Calculated properties

Calculations on cadmium pyrotantalate (space group C2/m, no. 12) with MACE-MPA-0 (machine-learned potential) yield a formation enthalpy of -2.38 eV per atom.

With PBEsol+SOC, we obtain for ordered Hf0.5Zr0.5Ni2Si2 (space group Cmmm, no. 65) an electronic density of states near the Fermi level (within about 0.2 eV) of 0.584 states/eV per atom.

With revPBE0, we obtain for ordered IrSbTe0.25S0.75 (space group R3, no. 146) a computed direct band gap of 2.715 eV and a median of the optical transition energies of 5.204 eV.

With sX-LDA, we obtain for Mo2S2Se2Te2W (space group P3m1, no. 156) (P3m1 order with 8% unlike pairs) a computed band gap of 0.00 eV.

With DFT-PBEsol, we obtain for LaSi2Zn (space group P21/m, no. 11) an electronic density of states near the Fermi level (within about 0.2 eV) of 0.361 states/eV per atom.

Calculations on Al4Cu5Ta (space group P4/mmm, no. 123) with DFT (r2SCAN) yield a volume of 13.2 Å^3/atom.

With DFT (r2SCAN), we obtain for Ga3Ni4Ti (space group I4/mmm, no. 139) an electronic density of states near the Fermi level (within about 0.2 eV) of 0.347 states/eV per atom.

With hybrid DFT (HSE06), we obtain for MgSe5Sn4 (space group R-3m, no. 166) a computed band gap of 0.00 eV.